a Fe2OsAlGe2(001) slab [I4mm] was studied in DFT-r2SCAN (remark: on the first side of (001), next to Ge), where its r2SCAN energy of H2 fragments coadsorbed on neighboring sites equals -0.92 eV.

Within DFT-r2SCAN, the (0001) surface of Sc2ZrTlP2S2 [R-3m] (remark: on the first side of (0001), next to S and Sc) is found to have a r2SCAN energy of H2 fragments coadsorbed on neighboring sites of 1.67 eV.

a Pr13In4As10(001) slab [Immm] was studied in DFT-r2SCAN (remark: on the Pr side of (001), next to Pr), where its r2SCAN energy of H2 fragments coadsorbed on neighboring sites equals -1.10 eV.

Within DFT-r2SCAN, a Bi2CoIrSe2(102) slab [P2_1] (remark: on (102), next to Ir) is found to have a r2SCAN energy of H2 fragments coadsorbed on neighboring sites of -0.67 eV.

Within DFT-r2SCAN, an Ag2HgGeTe3S(010) slab [Cm] (remark: on (010), next to Ag, Hg and Te) is found to have a r2SCAN energy of H2 fragments coadsorbed on neighboring sites of 0.63 eV.

a Ba4P2S(001) slab [Pnma] was studied in DFT-r2SCAN (remark: on (001), next to Ba and P), where its r2SCAN energy of H2 fragments coadsorbed on neighboring sites equals -0.25 eV.

a Ni2Cu2Zn3Sn(110) slab [I-42d] was studied in DFT-r2SCAN (remark: on (110), next to Cu, Ni and Zn), where its r2SCAN energy of H2 fragments coadsorbed on neighboring sites equals -0.51 eV.

a Ho15Ga29Sb(001) slab [Cm] was studied in DFT-r2SCAN (remark: on the Ga2Sb side of (001), next to Ga and Ho), where its r2SCAN energy of H2 fragments coadsorbed on neighboring sites equals -0.58 eV.

a PtTiCl6(112) slab [I4_122] was studied in DFT-r2SCAN (remark: on (112), next to Pt), where its r2SCAN energy of H2 fragments coadsorbed on neighboring sites equals -1.53 eV.

a layered perovskite Sr2MoO4(001) slab was studied in DFT-r2SCAN (remark: on (001), next to O and Sr), where its r2SCAN energy of H2 fragments coadsorbed on neighboring sites equals -0.16 eV.

a L21 Cu2TiIn(110) slab was studied in DFT-r2SCAN (remark: on (110), nearest to Cu), where its r2SCAN energy of H2 fragments coadsorbed on neighboring sites equals -0.80 eV.

a GaSi23(111) slab [Pm-3n] was studied in DFT-r2SCAN (remark: on the Si side of (111), next to Si), where its r2SCAN energy of H2 fragments coadsorbed on neighboring sites equals -2.14 eV.

Within DFT-r2SCAN, a ScC(210) slab [Pnma] (remark: on (210), next to Sc) is found to have a r2SCAN energy of H2 fragments coadsorbed on neighboring sites of -2.37 eV.

Within DFT-r2SCAN, a W5ReSi12(001) slab [Cmme] (remark: on (001), next to Re) is found to have a r2SCAN energy of H2 fragments coadsorbed on neighboring sites of -0.53 eV.

Within DFT-r2SCAN, a wurtzite HgS(10-10) slab (remark: on (10−10), next to Hg and S) is found to have a r2SCAN energy of H2 fragments coadsorbed on neighboring sites of 0.11 eV.

a Ho3CoI3(001) slab [P2_1/m] was studied in DFT-r2SCAN (remark: on (001), next to Co and Ho), where its r2SCAN energy of H2 fragments coadsorbed on neighboring sites equals -1.44 eV.

Within DFT-r2SCAN, a Pd6Ge2Te(0001) slab [P-62m] (remark: on the Pd3Te2 side of (0001), next to Pd) is found to have a r2SCAN energy of H2 fragments coadsorbed on neighboring sites of -0.41 eV and an ETS(H2 dissociation, r²SCAN) of -0.07 eV.

Within DFT-r2SCAN, a La6GeTe7(102) slab [P2_1] (remark: on (102), next to Ge and La) is found to have a r2SCAN energy of H2 fragments coadsorbed on neighboring sites of -0.82 eV.

Within DFT-r2SCAN, a KLaSiO4(011) slab [P2_1/c] (remark: on (011), next to La and O) is found to have a r2SCAN energy of H2 fragments coadsorbed on neighboring sites of 0.19 eV.

a Mg5Ni2ZnSb2Te4(0001) slab [R3m] was studied in DFT-r2SCAN (remark: on the first side of (0001), next to Ni and Zn), where its r2SCAN energy of H2 fragments coadsorbed on neighboring sites equals -0.71 eV.

a fluorite-type CoSi2(111) slab was studied in DFT-r2SCAN (remark: on (111), next to Co and Si), where its r2SCAN energy of H2 fragments coadsorbed on neighboring sites equals -0.77 eV.

Within DFT-r2SCAN, a La5Al4Br4(001) slab [I4/mcm] (remark: on (001), nearest to Al and La) is found to have a r2SCAN energy of H2 fragments coadsorbed on neighboring sites of -0.99 eV.

a RuP(-111) slab [P-1] was studied in DFT-r2SCAN (remark: on (−111), next to Ru), where its r2SCAN energy of H2 fragments coadsorbed on neighboring sites equals -0.97 eV.

Within DFT-r2SCAN, the (110) surface of Li2PdSn [F-43m] (remark: on (110), next to Li and Pd) is found to have a r2SCAN energy of H2 fragments coadsorbed on neighboring sites of -0.10 eV.

a NiCu2ZnSb2(012) slab [I2_12_12_1] was studied in DFT-r2SCAN (remark: on (012), next to Cu, Ni and Zn), where its r2SCAN energy of H2 fragments coadsorbed on neighboring sites equals -0.05 eV.

The (0001) surface of In2Hf3S6 [P-31m] was studied in DFT-r2SCAN (remark: on (0001), next to In), where its r2SCAN energy of H2 fragments coadsorbed on neighboring sites equals 0.85 eV.

Within DFT-r2SCAN, a Zn38PtGeTe40(010) slab [Pm] (remark: on the Zn2PtGeTe4 side of (010), next to Pt) is found to have a r2SCAN energy of H2 fragments coadsorbed on neighboring sites of -0.59 eV.

The (114) surface of Mg8TiHg7 [P4/mmm] was studied in DFT-r2SCAN (remark: on (114), next to Mg and Ti), where its r2SCAN energy of H2 fragments coadsorbed on neighboring sites equals -1.49 eV.

a Ti2CuGa5(112) slab [P4/mmm] was studied in DFT-r2SCAN (remark: on (112), next to Cu, Ga and Ti), where its r2SCAN energy of H2 fragments coadsorbed on neighboring sites equals -0.44 eV.

Within DFT-r2SCAN, a CaYO2(110) slab [P4/nmm] (remark: on (110), next to Y) is found to have a r2SCAN energy of H2 fragments coadsorbed on neighboring sites of -1.60 eV.

a RhSiTe(0001) slab [P-3m1] was studied in DFT-r2SCAN (remark: on (0001), next to Te), where its r2SCAN energy of H2 fragments coadsorbed on neighboring sites equals 1.31 eV.

a Sc4TeS2(130) slab [Cmcm] was studied in DFT-r2SCAN (remark: on (130), next to Sc), where its r2SCAN energy of H2 fragments coadsorbed on neighboring sites equals -2.02 eV.